## 4H-silicon carbide (P6$_3$mc), defect pair of a magnesium-on-silicon substitution and a vanadium-on-silicon substitution, 4H polytype, charge +1, spin 1, on the hexagonal site of Si and the quasi-cubic site of Si, about Cs symmetry, nucleus: Si with 4 C at 1.84 to 1.88 Å, 1.84 Å from the atom with the most spin, mean of 2 alike
PBEsol on HSE06 geometries results
remark: the isotropic part lacks core polarization
isotropic hyperfine constant a(²⁹Si): 8.70 MHz
anisotropic ²⁹Si hyperfine constant b (A∥ = a + 2b): 0.25 MHz

## c-silicon, defect pair of substitutional platinum and substitutional sulfur, charge -1, spin 1/2, about Cs symmetry, nucleus: Si with 4 Si at 2.36 to 2.39 Å, 4.03 Å from the atom with the most spin, mean of 2 alike
HSE06 hybrid DFT results
remark: this charge is never the stable one; rough, as it's sensitive to the k-mesh; the isotropic part lacks core polarization
isotropic hyperfine constant a(²⁹Si): -14.6 MHz
anisotropic ²⁹Si hyperfine constant b (A∥ = a + 2b): -2.17 MHz